Simulation summary

According to ωB97X-D3(BJ), gaseous Ru(allyl)Cl(CO)2⁻ (doublet, anion of: (allyl)dicarbonylchlororuthenium) has a shortest Ru–C bond length (central atom to ligand) of 1.844 Å, a longest center-to-ligand Ru–C distance of 2.268 Å, a distance between the ruthenium and chlorine atoms of 2.470 Å, a C-Ru-C bond angle of 92 °, a min ∠C-Ru-Cl of 91 ° and a widest C–Ru–Cl angle of 156 °. At the ωB97M-V/SMD//B3LYP-D4 with 12 explicit outer waters level, aqueous [Ga(C2H8N2)(OH)(H2O)3]²⁺ (octahedral, singlet, ligand bound by 2 amine N; ligand, in any protonation state: ethylenediamine) shows a total IAO charge on the outer water molecules of 0.38 e.